{"compound": "La4Mn2PdRhO12", "space_group": "No. 2", "method": "r2SCAN+U", "calculated band-gap energy [eV]": 0.10}